Simulation summary

Crystal	System	Functional	Remark	avg. ICOHP(Cu–Cu) of intact backbonds before modification (lifted surface Cu bound to 3 added Br) [eV]	Modified-surface mean ICOHP for the intact backbonds to Cu at a lifted surface Cu atom that binds 3 of the introduced Br atoms [eV]
initially clean Cu(111) after adsorption of 13.7 Br atoms per nm²	0.66 nm² slab cell	r²SCAN+rVV10	a rebuilt layer, which a real surface needn't reach; from a provisional projection	-0.91	-0.74